Calculated properties

According to HSE06 on r2SCAN geometries, an O atom (bonded to 1 Ga and 3 Zn at 1.97 to 2.08 Å) in a-Ga-Zn-O (cation ratio Ga:Zn = 1:2) (defect-free, quenched sample 3) (remark: such values missed their lab check; a learned potential made the glass) has a quadrupole coupling C_Q of ¹⁷O of 2.52 MHz.
At the optB88-vdW//rev-vdW-DF2 level, the reaction Mo(CH3NCH2)(N(CH3)2)3* → Mo(N(CH3)2)3* + CH3NCH2* on Mo/Si-terminated tetragonal MoSi2(110) (remark: this method puts whole depositions too far uphill) shows a reaction energy (each species adsorbed separately) of -0.86 eV.
According to rev-vdW-DF2//r2SCAN+rVV10, the reaction I* + H* → HI(g) (recombinative desorption) at the two atoms of one dimer (Ge-I and Ge-H) on 2×1-reconstructed Ge(001), otherwise H-terminated (2.56 nm² cell) (remark: not checked against measurements) has a reaction energy (to the separated products) of 2.02 eV.
At the HISS level, the (Fe$_\text{Ga}$ + H$_\text{i}$) complex in β-gallium oxide (on the Ga site with 6 O neighbours at a mean 2.00 Å, net spin 5 μB at charge +1 and 4 μB at charge 0, in a metastable form at charge +1) (remark: such barriers missed their lab check, and real ones can be far lower) shows a classical capture barrier from the configuration-coordinate curves (electron capture at charge +1) of 0.24 eV and a Marcus capture barrier (electron capture at charge +1) of 0.20 eV.
At the DD-PBE0 on HSE06 geometries level, the (Fe$_\text{Ga}$ + Ge$_\text{Ga}$) complex in wurtzite gallium nitride (charge +1, spin 5/2, about Cs symmetry, nucleus: Fe with 4 N at 1.95 to 2.01 Å, part of the defect and with the most spin) shows a net spin on the atom (in its Voronoi cell) of 4.071 electrons.
At the rev-vdW-DF2 level, an ordered monolayer of the carboxylic acid C7HF5O2 (R-COOH → RCOO* + ½ H2, R = pentafluorophenyl) on bare Cu(100) surface (3.16 molecules per nm², 2 per cell) (remark: this kind of calculation missed its lab check) shows a monolayer thickness (from the uncoated surface's top atom to the molecules', not counting H) of 6.5 Å.
According to r²SCAN, interstitial H in amorphous Sn-Zn oxide (Sn:Zn = 1:1) (charge +1, as a hydroxyl whose O is bonded to Zn at 2.01 Å, Zn at 2.01 Å, Sn at 2.17 Å, with the next O 1.66 Å from H) (remark: a learned potential made the glass; this method's wavenumbers just missed their lab check) has a harmonic O-H stretch wavenumber of 3108 cm-1, a O-H bond length of 0.997 Å and a Bader charge of H of 0.65 e.
At the HSE06 level, an O monovacancy near the interface of HfO$_2$-capped, Ga-terminated GaAs(001) (4.4 Å into the amorphous HfO2 from interface 2, the lower cation-terminated (001) face of GaAs against HfO2, at a site bonded to 3 Hf, Fermi level at the VBM of GaAs, against O2 molecules) (remark: one site in one model; not checked against measurements) shows a formation energy (charge +1) of 4.62 eV and a formation energy (charge 0) of 6.37 eV.
At the RPBE at r2SCAN's lattice level, the (C$_\text{Si}$ + Cu$_\text{i}$) complex in alpha-quartz silica (P3$_2$21) (charge 0, C1 symmetry) shows a mean distance from C to 2 O neighbours (for the defect's C) of 1.296 Å.
At the RPBE on PBEsol geometries level, Nb_i at the pure screw dislocation, b = (1/2)⟨111⟩, in niobium (Im$\bar{3}$m) (Burgers vector 1/2⟨111⟩, line along ⟨111⟩, one defect per 8.5 Å of line) (remark: the same calculation in r2SCAN missed its lab check in other metals; may not be converged with the cell's size) shows a binding energy to the dislocation (positive if they attract) of 0.47 eV.
At the r2SCAN with HSE06 band edges level, the point defect Se$_\text{F}$ in sellaite (magnesium fluoride) (with the pure elements as reservoirs) (remark: not checked against measurements) shows a formation energy with Fermi level in mid gap of 8.22 eV and a most stable charge with Fermi level in mid gap of 0.00 e.
At the r²SCAN level, a Zn atom (neighbours O at 1.87, 1.89 and 1.90 Å; nearest metal Zn at 2.78 Å; 2.33 Å from the defect) at an O vacancy (charge +2; the missing O was bonded to 1 In, 1 Ga and 2 Zn; nearest metals Ga at 1.9 Å, Zn at 2.3 Å, Zn at 2.3 Å, In at 2.8 Å and Zn at 3.4 Å) in amorphous In-Ga-Zn-O (In:Ga:Zn = 1:3:2) (remark: not checked against measurements; a learned potential made the glass; without the cell's charged background, about 0.2 eV higher per unit of positive charge; with the core hole its sign may differ) shows an initial-state Zn 1s binding-energy shift (relative to its element's mean in the defect-free film) of 0.86 eV and an initial-state Zn 1s binding-energy shift (relative to the same atom without the defect) of 1.09 eV.
At the HSE06 level, a SH-treated Si dangling bond (N3 back-bonded) near the Si$_3$N$_4$/GaN interface on the polar faces (1.0 Å into the amorphous Si3N4 from interface 2, the N face, (000-1), of GaN against Si3N4) (remark: one site in one model; the passivant also bonds to other atoms; the passivant doesn't stay bonded at the defect; the defect moves or rebonds away from this site; this method missed its lab check) shows an isotropic S-33 hyperfine coupling of the atom with the most spin (charge state +3) of 45.7 MHz.
According to r2SCAN on HSE06 geometries, C on O's site next to C on O's site in HfZrO4 (Pc) (polar orthorhombic phase, Hf and Zr in alternate (001) planes, charge -1, spin 1/2, on the O site with 2 Hf and 2 Zr at a mean 2.19 Å and the O site with 2 Hf and 2 Zr at a mean 2.19 Å, about C1 symmetry, nucleus: O with 2 Hf at 2.06 to 2.13 Å and 1 Zr at 2.16 Å, 4.56 Å from the atom with the most spin) (remark: this charge is never the stable one) has a quadrupole coupling eQVzz/h of ¹⁷O of 1.67 MHz and a net spin on the atom (in its Voronoi cell) of 0.008 electrons.
At the harmonic transition-state theory on optB88-vdW//rev-vdW-DF2 level, the reaction Cu(CF3C(O)CC(CF3)O)(cod)* → Cu(cod)* + CF3C(O)CC(CF3)O* on Al-terminated θ-CuAl2(001) (cod: 1,5-cyclooctadiene) (remark: the same calculation in rev-vdW-DF2 missed its lab check on barriers) shows a log10 of the forward rate constant in s⁻¹ (200 °C) of 11.1, a log10 of the forward rate constant in s⁻¹ (300 °C) of 11.4 and a log10 of the backward rate constant in s⁻¹ (300 °C, per site at unit coverages) of 5.4.
At the RPBE//rev-vdW-DF2 level, NH$_3$ on Ru(0001) precovered with C8H12 (1,5-cyclooctadiene) at 1.3 per nm² (1.59 nm² cell, cod: 1,5-cyclooctadiene) (remark: the same calculation in rev-vdW-DF2 missed its lab check on clean surfaces; the clean surface's cell may differ in width) shows a change in adsorption energy from the clean surface (positive if weaker) of 0.24 eV.
According to HSE06, the (F$_\text{O}$ + H$_\text{i}$) complex in α-quartz germanium dioxide (P3$_1$21) (charge +1, spin 1/2, about C1 symmetry, nucleus: O with 2 Ge at 1.75 to 1.76 Å, 1.76 Å from the atom with the most spin) (remark: this charge is never the stable one) has a principal ¹⁷O hyperfine value (smallest in size) of -20.9 MHz, a principal ¹⁷O hyperfine value (middle in size) of -22.6 MHz, a principal ¹⁷O hyperfine value (largest in size) of -81.7 MHz and a core-polarization part of the isotropic ¹⁷O hyperfine coupling of 15.8 MHz.
According to DD-RSH-CAM, the point defect K$_\text{i}$ in ordered InAs$_{0.25}$P$_{0.75}$ (P$\bar{4}$3m) (an ordered alloy) has a distance from the K atom to its nearest neighbour, In (charge +1) of 2.89 Å.
According to PBEsol, Al lattice sites left vacant at random in trititanium aluminide (P6$_3$/mmc) (6.2 per 100 lattice sites, or 25% of the Al sites) (remark: the lattice partly rebuilt itself on relaxing; a cell changed shape, which a film might not allow; not fully relaxed) has a root-mean-square displacement of the atoms from their lattice sites of 0.54 Å and a largest principal strain against the perfect crystal at equal volume (in any cell, uncertain by up to 2 points) of 9.5 %.
According to r²SCAN, an O atom (bonded to 1 In and 4 Zn; 3.13 Å from the defect) at an O vacancy (charge 0; the missing O was bonded to 2 In and 2 Zn; nearest metals Zn at 1.7 Å, In at 2.1 Å, In at 2.1 Å, Zn at 2.7 Å and Zn at 3.3 Å) in a-In-Zn-O (cation ratio In:Zn = 1:2) (remark: not checked against measurements; a learned potential made the glass; it may ionize in a larger cell; with the core hole its sign may differ) has an initial-state O 1s binding-energy shift (relative to its element's mean in the defect-free film) of -0.10 eV and an initial-state O 1s binding-energy shift (relative to the same atom without the defect) of 0.00 eV.
According to ωB97M-V//ωB97X-D3(BJ), the gas-phase protolysis TiF4 + HBr → TiBrF3 + HF (remark: this method missed its lab check on transition metals' reaction enthalpies) has a reaction enthalpy at 298 K of 33.6 kJ/mol, a Gibbs energy of reaction at 100 °C and 1 bar of 30.4 kJ/mol, a Gibbs energy of reaction at 200 °C and 1 bar of 29.5 kJ/mol, a Gibbs energy of reaction at 300 °C and 1 bar of 28.6 kJ/mol and a Gibbs energy of reaction at 400 °C and 1 bar of 27.8 kJ/mol.
At the HSE06 level, N on O's site next to Zn on In's site in bixbyite In2O3 (Ia-3) (charge +2, spin 1, on the In site with 6 O at a mean 2.19 Å, about C1 symmetry, nucleus: In with 5 O at 2.09 to 2.18 Å, 2.68 Å from the atom with the most spin) (remark: the isotropic part lacks core polarization) shows a principal ¹¹⁵In hyperfine value (smallest in size) of -10.8 MHz, a principal ¹¹⁵In hyperfine value (middle in size) of -24.1 MHz and a principal ¹¹⁵In hyperfine value (largest in size) of -25.2 MHz.
At the HSE06 ΔSCF on r2SCAN+rVV10 geometries level, an O atom (bonded to Mo; one of 2 alike) of intact adsorbed MoO2Cl2 on AlN(10-10), with one F on each top Al and one H on each top N (coverage 1.08 per nm²) (remark: not checked against measurements) shows a core-level O 1s binding-energy shift (relative to O bonded to Mo in gaseous MoO2Cl2) of -1.29 eV.
At the r²SCAN level, a freestanding 1.14 nm (110) film of tungsten disilicide (I4/mmm) (5 atomic layers, with 5.6 F atoms/nm² adsorbed in an ordered layer on the top face) (remark: magnetic here, unlike the bulk, perhaps spuriously) shows a relaxed interlayer spacing (layers 1 and 2 from the top) of 2.264 Å, a relaxed interlayer spacing (layers 2 and 3 from the top) of 2.282 Å and a relaxed interlayer spacing (layers 3 and 4 from the top) of 2.273 Å.
At the r2SCAN+rVV10 level, the reaction SiH2Cl* → SiH2* + Cl* (decomposition of an adsorbed fragment; the group's Cl moves to a surface Si atom that is three or more bonds from its site, and its Si atom bonds to a surface Si atom that is two bonds from its site) at the two atoms of one dimer (Si-SiH2Cl and Si-Cl) on otherwise bare Si(001)-(2×1) strained +1.5% in plane (2.44 nm² cell) (remark: this method missed its lab check on barriers; a state with two lone dangling bonds may have a lower, spin-polarized form; the reference surface relaxed to a lower form) shows an activation barrier of 0.67 eV and a reverse barrier of 1.31 eV.
At the transition-state theory on RPBE with PBEsol's prefactor level, a stepped Rh(100) surface with a single Fe adatom at a close-packed step (remark: the same calculation in r2SCAN+rVV10 missed its lab check on barriers; the prefactor is assumed, and may be tenfold off) shows a rate per path of descending the step by exchange (25 °C) of 0.00074 s⁻¹, a rate per path of descending the step by exchange (100 °C) of 1.1 s⁻¹, a rate per path of descending the step by exchange (250 °C) of 4200 s⁻¹ and a rate per path of descending the step by exchange (400 °C) of 410000 s⁻¹.
According to RPBE + defect scattering theory, the (N$_\text{i}$ + V$_\text{Al}$) complex in ZrAl (Cmcm) (in a hole beside the vacant site) (remark: not checked against measurements) has a residual resistivity in the dilute limit (averaged over directions) of 33.1 μΩ cm per at.%.
At the r²SCAN level, Ga at an Pd site in a-Pd$_{80}$Si$_{20}$ (mean over sites) (remark: a learned potential made the glass) shows a Bader charge of Ga of 0.65 e, a Bader volume of Ga of 11.8 Å³, a magnetic moment of Ga of 0 μB and a distance from Ga to its nearest atom of 2.52 Å.
According to HSE06 on r2SCAN geometries, a Ga atom (bonded to 4 O at 1.81 to 1.87 Å) (the 4th highest in coupling of 4 such) in amorphous Ga-Zn oxide (Ga:Zn = 2:1) (defect-free, quenched sample 6) (remark: such values missed their lab check; a learned potential made the glass) has a quadrupole coupling C_Q of ⁷¹Ga of -15.4 MHz.
At the HSE06 on r2SCAN geometries level, an O atom (bonded to 1 In, 1 Ga and 1 Zn at 1.86 to 2.10 Å) in amorphous In-Ga-Zn-O (In:Ga:Zn = 2:3:1) (defect-free, quenched sample 8) (remark: such values missed their lab check; a learned potential made the glass) shows a quadrupole coupling C_Q of ¹⁷O of 4.80 MHz.
According to transition-state theory with Eckart tunneling on CCSD(T)//ωB97X-D3(BJ), the gas-phase protolysis WHF5 + H2 → WH2F4 + HF (remark: the same calculation in ωB97M-V missed its lab check on rates; its basis overbinds saddles with such heavy atoms, so the barrier is probably too low) has a log10 of the rate constant in cm³ molecule⁻¹ s⁻¹ (100 °C, high-pressure limit) of -27.5, a log10 of the rate constant in cm³ molecule⁻¹ s⁻¹ (200 °C, high-pressure limit) of -24.4, a log10 of the rate constant in cm³ molecule⁻¹ s⁻¹ (300 °C, high-pressure limit) of -22.3 and a log10 of the rate constant in cm³ molecule⁻¹ s⁻¹ (400 °C, high-pressure limit) of -20.8.
According to LAK ΔSCF on r2SCAN geometries, an O atom (neighbours Ga at 1.88 Å (which has 4 O), Zn at 1.92 Å (3 O), In at 2.06 Å (4 O); 2.83 Å from the defect) at an O vacancy (charge +2; the missing O was bonded to 2 In and 1 Zn; nearest metals In at 2.2 Å, In at 2.3 Å, Zn at 2.5 Å, Zn at 2.9 Å and Ga at 3.5 Å) in amorphous In-Ga-Zn-O (In:Ga:Zn = 2:1:2) (remark: not checked against measurements; a learned potential made the glass; without the cell's charged background, about 0.2 eV higher per unit of positive charge) has a core-level O 1s binding-energy shift (relative to its element's mean in the defect-free film) of 0.90 eV.